Simulation summary

Crystal  Symmetry  Case  Theory  Remark  Result
hydroxylated (001) surface of monoclinic HfO2 with 7.6 bridging OH groups per nm²  -  N atom (in C8H26N4Zr; bonded to H, 2 C and Zr; donating an H bond to O; one of 2 alike) of reacted Zr(NMe2)4 (turned into C8H26N4Zr (with H2 from the slab, on O)), at a coverage of 0.95/nm²  HSE06 ΔSCF on r2SCAN+rVV10 geometries  not checked against measurements; other products may be lower  core-level shift (CLS) of N 1s relative to N with 2 C and one Zr as bonded neighbours in the isolated Zr(NMe2)4 molecule 1.78 eV
uncoated RuO2(110) substrate  -  ordered monolayer of the sulfonic acid C12H26O3S (R-SO3H → RSO3* + H*, R = dodecyl, H* on a surface anion), coverage 3.4 molecules nm⁻², 2 per surface cell  BEEF-vdW on rev-vdW-DF2 geometries  this kind of calculation missed its lab check; r2SCAN+rVV10's magnetism here may be an artefact; such changes were mostly too negative; without spin, though the layer may be magnetic  coating-induced work function change 0.00 eV
thermal ALD of CuAl on Al/Cu-terminated η2-CuAl(001) (axes b < c < a) from Cu(P(CH3)3)Cp, then Al(CH3)2Cl, then H2  -  doses: 10 Pa for 2 s then 100 Pa for 10 s then 100 Pa for 10 s, with 5 s purges  a mean-field microkinetic model on optB88-vdW//rev-vdW-DF2 (worse than guessing on published processes)  this model missed its lab check; the precursor already loosens a ligand as it lands; the model has no sink for the precursor's carbon, so any that stays limits growth; saturation is unsure, as dense layers rebuild the surface; no growth of CuAl, with solid C favoured; that may be false, as this functional puts deposition too far uphill; a gap in growth may be false, as a full layer can jam in the model  net number of Al atoms deposited per unit area per cycle at 100 °C 0.00 atoms/nm²; net number of Cu atoms deposited per unit area per cycle at 100 °C 0.074 atoms/nm²
cubic gallium antimonide GaSb  F-43m, No. 216  interstitial Na at the (110) antiphase boundary, q = +1, with respect to the lowest-energy site in the bulk  PBEsol on rescaled r2SCAN geometries (VASP)  not checked against measurements  E_site at d = 1.1 Å from the fault center (neighbors: 3 Ga, 1 Sb) 0.051 eV; E_site at d = 3.2 Å from the fault center (neighbors: 4 Ga, 6 Sb) -0.048 eV
[Al(C2H4NO2)(H2O)4]2+ = [Al(C2H4NO2)(OH)(H2O)3]+ + H+ (aqueous)  -  ligand, in any protonation state: glycinate  LC-ωPBE-D3(BJ)/SMD//B3LYP-D4 with no outer waters and a literature proton hydration energy  the same calculation in ωB97M-V/SMD missed its lab check; the method's mean absolute error on like measurements is 4.1 log units  pKa value at 25 °C 1.4
reaction Ti(N(CH3)2)2Cl2* → Ti(N(CH3)2)2Cl* + Cl* on Al-terminated γ-TiAl(110) precovered with 7.3 Cl per nm²  -  slab cell with a surface area of 1.37 nm²  RPBE//rev-vdW-DF2  the layer has a lower arrangement that the search missed; the saddle has no imaginary mode on a rigid slab; the surface itself rearranges; counts from the reactant's rearranged layer; the top may be too high, as its layer is in a higher form than the reactant's; the search may have missed a lower arrangement of the layer; may include a further rebuilding of the surface; the layer is metastable; any barrier to entering the layer is left out  saddle-point energy with respect to the gaseous reactant 2.97 eV
rhombohedral zinc indium gallium oxide ZnInGaO4  R3m, No. 160  Fe_Zn, ordered structure, charge state +2, 4 unpaired electrons, free-carrier scattering neglected, defect concentration 1 × 10²⁰ cm⁻³  r2SCAN + T-matrix and Boltzmann transport  this method missed its lab check on dopants that give free carriers; the defect's scattering is probably a little low; leaves out scattering by the defect's spin or reorientation; the real, disordered material conducts heat much less well  average defect scattering rate of 0.5 THz phonons from the force-constant difference alone 0.022 ns⁻¹; average defect scattering rate of 1.5 THz phonons from the force-constant difference alone 2.8 ns⁻¹
subsurface interstitial H under the Si-terminated C49-TiSi2(021) surface  -  axes a < c < b, the most weakly bound atom of an adsorbed layer of 9.8 H atoms/nm² (8 per cell), with the others left on the surface, most stable site 2.37 to 4.73 Å deep  RPBE on rescaled rev-vdW-DF2 geometries  the same calculation in rev-vdW-DF2 missed its lab check on pure metals; the real surface would probably be partly covered by its own adatoms; metastable, as a structure with another adatom moved lies lower  energy relative to the adsorbed state H* 1.20 eV
α-cristobalite SiO2(101) surface with 4.9 single silanol groups per nm²  -  band of the bend of OH bonded to Si (mixed with the Si-O stretch of OH bonded to Si; the higher in wavenumber of 2 such; one mode per cell) at the reacting site before the step O-HfCl3* + iPrOH → O-HfCl2(OiPr)* + HCl (earlier: HfCl4 binds at O-H and loses Cl as HCl), 1.6 nm² per periodic cell  r2SCAN+rVV10  not checked against measurements  absolute IR intensity A per cell (E-field perpendicular to the surface) 59 km/mol
C-type Dy2O3  -  Rh substituting for Dy, on the 8a site with 6 O neighbours at a mean 2.28 Å  DD-RSH-CAM  the carriers may be the host's own; a charge may not be stable; a further charge may be stable  most positive stable charge state 4 e
elementary step MoCl5* + SiH3* → MoCl4* + SiH3Cl* on Si-terminated Mo5Si3(110)  -  -  rev-vdW-DF2  this method puts whole depositions too far uphill; a bond is so stretched that an adsorbate may be little more than its pieces  reaction energy for separately adsorbed reactants and products -0.26 eV
amorphous gallium-zinc oxide (2:1 Ga:Zn)  -  O atom (neighbours Ga at 1.93 Å (which has 4 O), Ga at 2.01 Å (4 O), Zn at 2.10 Å (4 O), Zn at 2.12 Å (4 O); 2.54 Å from the defect) at an O vacancy (charge +2; the missing O was bonded to 2 Ga and 1 Zn; nearest metals Ga at 2.0 Å, Ga at 2.4 Å, Zn at 2.9 Å, Ga at 3.0 Å and Zn at 3.7 Å)  r2SCAN ΔSCF  not checked against measurements; a learned potential made the glass; includes a lasting rearrangement of the glass; without the cell's charged background, about 0.2 eV higher per unit of positive charge  O 1s XPS binding energy shift vs. the mean over O atoms in the defect-free film 1.11 eV
(2×1)-reconstructed Ge(100) surface with one Ge–OH and one Ge–H per dimer, all Ge–OH on the same side of the row  -  surface Ge atom (bonded to 2 O and 3 Ge; 1.6 Å below the adsorbate-free surface's top heavy atom) beside reacted InMe3 (split into C2H6In (on O) and CH3 (on Ge)), at a coverage of 0.78/nm²  r2SCAN on r2SCAN+rVV10 geometries  other products may be lower  net Bader charge of the germanium atom in the ground state 0.86 e; final-state Bader charge of Ge, including the core-hole charge 0.65 e
reaction Ru(chd)(CO)3* + O* → Ru(CO)3* + cyclo[CH(O)CH2CH2CHCHCH]* on Ru(10-15)  -  chd: 1,3-cyclohexadiene  r2SCAN+rVV10//rev-vdW-DF2  this method puts whole depositions too far uphill  reaction energy for separately adsorbed reactants and products -0.04 eV
dissociation of adsorbed (CH3)2NNH2 into CH3N(CH2)NH2* and H* on Ir(111) bearing 1.9 hexafluoroacetylacetonate per nm²  -  1.61 nm² cell, hfac: hexafluoroacetylacetonate  harmonic transition-state theory on rev-vdW-DF2  this method missed its lab check on clean surfaces' barriers; any barrier to entering the layer is left out; may be too fast, as any rise to the separated fragments isn't counted  log₁₀ of the reaction probability per gas-surface collision at 300 °C, without blocking by the layer 0.0
thermal ALD of Ni on Ni(111) from Ni(CH2CHCH2)Cp, then N2H4  -  doses: 10 Pa for 2 s then 100 Pa for 10 s, with 5 s purges  a mean-field microkinetic model on r2SCAN+rVV10//rev-vdW-DF2 (worse than guessing on published processes)  this model missed its lab check; the model has no sink for the precursor's carbon, so any that stays limits growth; saturation is unsure, as dense layers rebuild the surface; self-limited growth  net number of Ni atoms deposited per unit area per cycle at 400 °C 2.2 atoms/nm²
reaction Ni(iPr-dad)2* → Ni(CH3CH(CH3)NCHCHNC(CH3)CH3)(iPr-dad)* + H* on Al/Ni-terminated NiAl(110) precovered with 4.9 C2H5 per nm²  -  1.64 nm² cell, iPr-dad: 1,4-diisopropyl-1,4-diazabutadiene  r2SCAN+rVV10//rev-vdW-DF2  the same calculation in rev-vdW-DF2 missed its lab check on clean surfaces' barriers; the barrier may be too high, as the path starts above the reactants' lowest state  energy barrier for the surface reaction from the adsorbed initial state 1.32 eV; saddle-point energy with respect to the gaseous reactant 0.54 eV; TS energy shift, covered minus clean surface, gas-referenced 1.50 eV
h-BN  -  nearest-neighbor Mg_B–N_B pair, at the measured lattice, charge +2, spin 1/2, about C1 symmetry, nucleus: N with 2 B at 1.43 Å and 1 Mg at 1.97 Å, with the most spin  HSE06  -  principal component of A(¹⁴N) with the smallest absolute value 5.31 MHz; ¹⁴N A-tensor eigenvalue of intermediate magnitude 6.82 MHz; largest-magnitude principal component of the nitrogen-14 hyperfine interaction 106 MHz; core-polarization correction to the ¹⁴N Fermi-contact hyperfine coupling -32.8 MHz
B3 AlAs  -  nearest-neighbor Te_As–Va_Al pair, lowest formation energy configuration for each q  DD-r2SCAN  the spin is unsure; not checked against measurements  V_rel (q = 0) 2.9 Å3; minimum dE_f/dε over defect orientations for biaxial tensile strain in the (001) plane, charge state 0 -41 meV/%; maximum dE_f/dε over defect orientations for biaxial tensile strain in the (001) plane, charge state 0 -2 meV/%; strain derivative of the defect formation energy for uniaxial stress along [110] (tensile strain positive), charge state 0, minimum over defect orientations -38 meV/%; strain sensitivity of the defect formation energy under [110] uniaxial tensile stress, signed maximum over orientations (q = 0) 2 meV/%
Mo(N(CH3)2)4 adsorbed on Mo(321) precovered with 7.2 C per nm²  -  1.67 nm² cell  r2SCAN+rVV10//rev-vdW-DF2  the same calculation in rev-vdW-DF2 missed its lab check on clean surfaces; the surface itself rearranges; an adsorbed state may be short-lived  E_ad (negative = bound) -4.94 eV
solid Ru(hfac)3  -  molecular crystal, space group P21/c, 4 formula units per primitive cell, hypothetical packing copied from the Cr analogue  rev-vdW-DF2  this method missed its lab check on differences between like compounds; this functional's sublimation energies depend on the pseudopotentials  static sublimation energy without vibrational contributions 123.6 kJ/mol; sublimation enthalpy at 298 K, estimated as the static lattice energy magnitude minus 2RT 118.6 kJ/mol; rigid-molecule static sublimation energy (in-crystal molecular geometry) 129.9 kJ/mol; energy of the gas-phase optimised molecule relative to the isolated molecule in its crystal conformation -6.4 kJ/mol
an O vacancy holding one H in amorphous In-W oxide (In:W = 5:1)  -  mean over sites  HSE06 (relaxed in HSE06) + transition-state theory with r2SCAN prefactors  a learned potential made the glass; not checked against measurements; in r2SCAN it would probably ionise first at some sites  log10(rate/s⁻¹) at T = 100 °C, metal-bound H hopping to another metal by the lowest-barrier path, charge +1 -3.4; log10(rate/s⁻¹) at T = 250 °C, metal-bound H hopping to another metal by the lowest-barrier path, charge +1 1.4; log10(rate/s⁻¹) at T = 400 °C, metal-bound H hopping to another metal by the lowest-barrier path, charge +1 4.1
amorphous indium-zinc oxide (5:1 In:Zn)  -  In atom (bonded to 6 O; 2.18 Å from the defect) at an O vacancy (charge +2; the missing O was bonded to 4 In; nearest metals In at 2.2 Å, In at 2.2 Å, In at 2.4 Å, In at 2.4 Å and In at 3.0 Å)  HSE06 on r2SCAN geometries  such values missed their lab check, which had only other elements; a learned potential made the glass  ¹¹⁵In quadrupolar coupling constant C_Q -163 MHz
bare Cu2O(111)  -  reaction WF6 → WF5* + F* (dissociative adsorption), 1.24 nm² cell  r2SCAN+rVV10  not checked against measurements; this state isn't the lowest in HSE06  ΔE_r (separated reactants → product) at the best site found -1.60 eV